DFT results

Crystal	Space group	Case	Theory	Defect formation enthalpy ΔH<sub>f</sub> [eV]
ordered Sc<sub>0.125</sub>In<sub>0.75</sub>Ga<sub>0.125</sub>N	C2/m, #12	neutral Ga antisite on the In site (Ga<sub>In</sub>) (site 2 of 3), relative to the pure elements, supercell of 32 atoms	DFT-PBEsol	-0.30